DFT (PBE) run on HfZrSe4 in P-4m2 finished: lowest zone-centre optic mode frequency (negative when imaginary) = -47.26 1/cm